Simulation summary

the reaction Mo((CH3)3CN)2Cl2* → Mo((CH3)3CN)2Cl* + Cl* on Mo(110) precovered with 9.1 NH per nm² (1.75 nm² cell) was studied in optB88-vdW//rev-vdW-DF2 (remark: the same calculation in rev-vdW-DF2 missed its lab check on clean surfaces' barriers; the layer rearranges into a higher form than its reference, and a lower one may exist; the layer has a lower arrangement that the search missed; the barrier may be far too high, as the path may not begin at the reactant's lowest pose; no saddle was found on the path), where its Ea along the proposed path (from the adsorbed reactant) equals 0.31 eV.

Within G0W0@ωB97X-D3(BJ)//ωB97X-D3(BJ), gaseous Pt(CO)2(thf) (name: dicarbonyl(tetrahydrofuran)platinum) (remark: not checked against measurements) is found to have an ionisation energy of occupied level 19, counted from the highest, degenerate levels grouped of 19.0 eV, an ionisation energy of occupied level 20, counted from the highest, degenerate levels grouped of 20.1 eV, an ionisation energy of occupied level 21, counted from the highest, degenerate levels grouped of 20.5 eV, an ionisation energy of occupied level 22, counted from the highest, degenerate levels grouped of 24.2 eV, an ionisation energy of occupied level 23, counted from the highest, degenerate levels grouped of 25.2 eV and an ionisation energy of occupied level 24, counted from the highest, degenerate levels grouped of 32.4 eV.

An F atom (bonded to Ga of the surface) of reacted SF6 (split into F3S (with no bond to the surface), F (on In), F (on As) and F (on Ga)) on clean (110)-oriented In₀.₅Ga₀.₅As surface (coverage 0.69 per nm²) was studied in r2SCAN+rVV10 (remark: the alloy is an ordered stand-in; other products may be lower), where its length of the F-Ga bond to the substrate equals 1.87 Å and its height relative to the topmost heavy atom of the surface before adsorption equals 1.0 Å.

[MoO(NO₃)(OH)₂(H₂O)₂] (solvent: water) (distorted octahedral, doublet, ligand bound by 1 O; ligand, in any protonation state: nitrate) was studied in ωB97M-V/SMD//B3LYP-D4 with no outer waters, where its net atomic charge of molybdenum from intrinsic atomic orbitals equals 1.80 e, its intrinsic atomic orbital (IAO) charge of the NO₃ ligand equals -0.73 e, its mean partial charge per coordinated hydroxide in the intrinsic atomic orbital basis equals -0.42 e, its mean IAO fragment charge per aquo ligand equals 0.16 e, its IAO partial charge on the oxo oxygen equals -0.54 e and its partial charge on the most positive H atom from intrinsic atomic orbital analysis equals 0.446 e.

Within HSE06//r2SCAN+rVV10, the reaction H(surface) + 1/2 I2(g) → I(surface) + 1/2 H2(g) on Si(110) with top-site H termination (one H per top Si atom) and 9.6 I per nm² substituted for H (1.25 nm² cell) (remark: r2SCAN+rVV10 missed its lab check on metals; a rebuilt layer, which a real surface needn't reach) is found to have a mean ΔE_rxn from zero up to this coverage of -0.27 eV.

Within binary-encounter-Bethe (BEB) theory on G0W0 levels//ωB97X-D3(BJ), gaseous AsH2(tBu) (name: (tert-butyl)arsine) (remark: not checked against measurements) is found to have a Maxwellian EII rate coefficient at kT_e = 2 eV of 4.6e-16 m³/s, a Maxwellian EII rate coefficient at kT_e = 3 eV of 3.7e-15 m³/s, a Maxwellian EII rate coefficient at kT_e = 5 eV of 2.4e-14 m³/s and a Maxwellian EII rate coefficient at kT_e = 10 eV of 1.2e-13 m³/s.

Within HSE06 on r2SCAN geometries, a Ga atom (bonded to 4 O and 1 H; to 4 O without the defect; 1.78 Å from the defect) at an O vacancy holding one H (charge +1; as H on metal; the missing O was bonded to 3 Ga; nearest metals Ga at 1.8 Å, Ga at 2.2 Å, Ga at 2.3 Å, Ga at 3.1 Å and Ga at 3.6 Å) in Ga₂O₃ in the amorphous phase (remark: such values missed their lab check; a learned potential made the glass) is found to have a ⁷¹Ga quadrupole coupling constant (C_Q) of -27.6 MHz.

A C atom (bonded to H and 2 C, and to 3 W of the surface) of intact adsorbed (benzene)(1,3-cyclohexadiene)ruthenium on bare (110)-oriented tungsten surface (coverage 0.88 per nm²) was studied in r2SCAN on r2SCAN+rVV10 geometries (remark: partly dissociated, with a bond stretched by over 18%), where its ground-state QTAIM charge of C equals -0.39 e, its Bader charge on core-ionised C, counting the hole's positive charge equals -1.18 e and its increase in the adsorbate's Bader electron population with the core hole (an overestimate of the charge transfer) equals 0.84.

Within ωB97M-V//r2SCAN+rVV10, HNMe2 adsorbed on β-Si3N4(0001) with 6.0 Cl and 6.0 NH per nm² (coverage 0.67 per nm², intact) (remark: not checked against measurements) is found to have an adsorption energy, negative when adsorption is favourable of -0.33 eV.

Within r2SCAN+rVV10, the etch step *YF + HCl(g) → *YF-Cl + H (on 1 O), where Cl is shared with Y and Y (HCl splitting its H-Cl bond) on fluorinated bixbyite Y2O3(111), with 3.1 bridging F per nm² (at a site with one Y that starts bonded to O at 2.21, O at 2.27, O at 2.30, O at 2.32, O at 2.34 and F at 2.40 Å, 1.94 nm² cell) (remark: not checked against measurements; no saddle was found) is found to have an activation energy Ea referenced to the path's starting point of 0.00 eV.

Within LAK on r2SCAN geometries, an O atom (bonded to 2 In, 1 Ga and 1 Zn; 3.82 Å from the defect) at interstitial H (charge +1; as a hydroxyl; nearest metals Zn at 2.4 Å, In at 2.7 Å, In at 2.7 Å, Zn at 2.9 Å and Zn at 3.0 Å) in amorphous In-Ga-Zn oxide (In:Ga:Zn = 2:1:3) (remark: such values missed their lab check; a learned potential made the glass; the sign means little, as η is near 1) is found to have a C_Q (e²qQ/h) of ¹⁷O of 1.94 MHz.

Within hybrid DFT (HSE06), interstitial H near the interface of SiO2 on relaxed Si0.25Ge0.75(001) (0.6 Å into the Si0.25Ge0.75 from interface 2, bonded to 2 Si at charge +1, bonded to 1 Si at charge -1) (remark: one site in one model) is found to have a M_tot (spin) for charge state +1 of 0.00 μ_B, a distance from the H atom to its nearest bonded neighbor, Si, in the +1 charge state of 1.592 Å and an IAO charge of the H atom, charge state +1 of -0.18 e.

Zinc diffusion via vacancies in hafnium carbide (HfC) (space group Fm-3m, no. 225) (on C's site, paired with a vacancy of C) was studied in PBEsol on r2SCAN geometries (remark: not checked against measurements), where its impurity–vacancy binding energy (positive if attractive) equals 0.11 eV.

Rh₂Si (space group Pnma, no. 62) (Co2Si-type structure, axes b < a < c, in shear on (101) along [010], other stresses relaxed) was studied in DFT-PBEsol (remark: not checked against measurements), where its engineering shear strain γm corresponding to the stress maximum equals 14 %.

Within DFT-PBEsol, the band of the bend of OH bonded to three La (mixed with the antisymmetric La-O stretch of O bonded to Hf and three La; skeletal bend at La bonded to eight O; the 4th highest in wavenumber of 4 such; one mode per cell) at the reacting site before the step O-H* + O-HfCl3* → (O)2HfCl2* + HCl (earlier: HfCl4 binds at O-H and loses Cl as HCl) on hydroxylated hexagonal La2O3(0001), with 10.0 OH per nm² (1.2 nm² cell) (remark: not checked against measurements; one of several forms of this termination; less sure, as it couples to atoms that were held; rough, from few k-points) is found to have an IIR per cell (in-plane, x + y) of 48 km/mol.

Within r2SCAN on r2SCAN+rVV10 geometries, an O atom (in C4H13N2O3Si; bonded to 2 O) of the adsorbed product of the step O-SiH(NMe2)2* + O3 → O-SiH(NMe2)(NMeCH2-OOOH)* (earlier: SiH(NMe2)3 binds at O-H and loses NMe2 as HNMe2) on (101)-oriented α-cristobalite SiO₂ with a single-silanol surface concentration of 4.9 × 10¹⁴ cm⁻² (coverage 0.61 per nm²) (remark: the product may have lower forms; less sure, as electrons probably drifted into a level that the hole pulls down) is found to have a Bader charge on core-ionised O, counting the hole's positive charge of 0.02 e and an increase in the adsorbate's Bader electron population with the core hole (an overestimate of the charge transfer) of 0.11.

The complex formed by interstitial hydrogen and zirconium-site lanthanum (Hᵢ–La_Zr) in ordered Hf₀.₅Zr₀.₅O₂ (space group Pc, no. 7) (polar orthorhombic phase, Hf and Zr in alternate (001) planes, charge -1, spin 1/2, about C1 symmetry, nucleus: Zr with 7 O at 2.12 to 2.38 Å and 1 H at 2.43 Å, with the most spin) was studied in PBEsol on HSE06 geometries (remark: this charge is never the stable one), where its Voronoi spin population of the atom equals 0.334 electrons.

Zinc-site platinum (Pt_Zn) in zinc oxide (ZnO) (net spin 2 μB at charge +2 and 1 μB at charge +1) was studied in DD-r2SCAN (remark: the spin is unsure; such values missed their lab check), where its relaxation energy in charge state +2, from the equilibrium geometry of charge state +1 equals 0.84 eV, its S (q = +2, from the q = +1 geometry) equals 52, its accepting-mode phonon energy ħΩ for charge state +2, along the +2/+1 configuration coordinate equals 13 meV, its relaxation energy in charge state +1, from the equilibrium geometry of charge state +2 equals 1.07 eV, its S (q = +1, from the q = +2 geometry) equals 48 and its accepting-mode phonon energy ħΩ for charge state +1, along the +2/+1 configuration coordinate equals 19 meV.

a shorted capacitor of polar (Pca21) HfO2 (001) between Mo(110) electrodes (8 cation planes thick, bcc Mo strained to fit the film, abrupt single-domain model, polarization counted from cubic fluorite, with 1/2 N added for each outermost cation at its top interface, polarized away from the top interface) was studied in HSE06 band edges on the r2SCAN+rVV10 line-up (remark: this method missed its lab check), where its electron Schottky barrier height with polarization pointing away from the interface equals 2.36 eV, its Φn (P pointing toward the interface) equals 2.78 eV, its Schottky barrier for holes ΦBp (P away from the contact) equals 3.80 eV and its hole barrier Φh at the interface with positive bound polarization charge equals 3.37 eV.

Within r2SCAN+rVV10, anatase TiO2 with 1 Mg for Ti and 2 Sb for Ti in 16 formula units (lowest arrangement found, stress-free, space group C2) (remark: not checked against measurements) is found to have a shortest lattice parameter of 3.799 Å, a second-longest unit-cell edge of 3.799 Å, a largest of the lattice constants a, b and c of 9.622 Å, a formula-unit volume of 34.72 Å^3 and a max. displacement from ideal site of 0.11 Å.

SiMe3(NMe2) adsorbed on GaAs(100)-(2×2), ending in As dimers with one H each (coverage 0.78 per nm², intact) was studied in rev-vdW-DF2//r2SCAN+rVV10 (remark: not checked against measurements; at best metastable, as a reacted form is lower in r2SCAN+rVV10), where its adsorption energy, negative when adsorption is favourable equals -0.58 eV.

Within harmonic transition-state theory on RPBE//rev-vdW-DF2, the splitting of adsorbed HCN into adsorbed CH and one N adatom on the Si-terminated (112) face of tetragonal WSi₂ precovered with nitrogen at an areal density of 12.1 atoms/nm² (1.24 nm² cell) (remark: the surface itself rearranges; the layer rearranges into a lower form than its reference; the layer has a lower arrangement that the search missed; the barrier may be too high, as the path starts above the reactants' lowest state; the saddle has no imaginary mode on a rigid slab; counts from the reactant's rearranged layer; the top may be too high, as its layer is in a higher form than the reactant's; may include a further rebuilding of the surface; a lower path, on which other bonds change too, may exist; the barrier may be too low, as DFT didn't follow the whole path) is found to have a log₁₀ of the forward rate constant kf (s⁻¹) at 200 °C of -9.6, a log₁₀ of the forward rate constant kf (s⁻¹) at 300 °C of -5.7 and a log₁₀ of the forward rate constant kf (s⁻¹) at 400 °C of -2.9.

Within r2SCAN+rVV10, bare Pd(111) following fluorine adsorption, 30.5 × 10¹⁴ cm⁻² F added (0.79 nm² cell) (remark: a rebuilt layer, which a real surface needn't reach; its electronic state is in doubt; r2SCAN+rVV10's magnetism here may be an artefact) is found to have a ⟨q_Bader⟩, added F, CN_Pd = 2 of -0.59 e and an average F-Pd distance for added F with 2 bonded Pd neighbors of 2.019 Å.

Within DFT (r2SCAN), polar orthorhombic (Pca21) ZrO2 with Sc on 6.25% of the cation sites, compensating vacancies on 1.56% of the O sites and uncompensated vacancies on 3.12% of the O sites (stress-free, one quasi-random Zr30Sc2O61 cell, uniform polarization reversal with oxygen crossing the cation planes, through Pbcm) (remark: the same calculation in r2SCAN+rVV10 missed its lab check; real films switch at far lower fields) is found to have an intrinsic coercive field from the maximum slope of the switching path, forward of 14.3 MV/cm and an intrinsic switching field from the maximum slope of the energy path, backward of 13.8 MV/cm.